Calculated properties

We ran r2SCAN meta-GGA on a V_O–H complex near the a-Al2O3/bixbyite In2O3(001) interface (at a depth of 5.2 Å in amorphous Al2O3 from interface 1) (remark: one site in one model; the defect moves or rebonds away from this site; a lower structure may be missing; the passivant doesn't stay bonded at the defect; binding against interstitial H probably comes from the glass's unlike sites, not an attraction; includes a wider rearrangement of the stack; not checked against measurements) and found that its binding energy (positive if bound) relative to interstitial H 4.9 Å into the amorphous Al2O3 (Fermi level at mid-gap of bixbyite In2O3) is 0.59 eV.